First-principles data

We ran r²SCAN on KCuO2 (Cmcm) and found that its energy cost of O<sub>2</sub> loss is 2.72 eV per molecule and its first-step weight loss due to O<sub>2</sub> release is 4.8 %. Experiment gives V3O5 (P2/c) a Curie-Weiss temperature of -338 K (monoclinic, low-temperature, below the 430 K transition). We ran HSE06 fit to orders on low-temperature V<sub>3</sub>O<sub>5</sub> (transition: Curie) and found that its Curie–Weiss temperature Θ<sub>CW</sub> from a spin-model fit to HSE06 energies of magnetic orders is 33 K.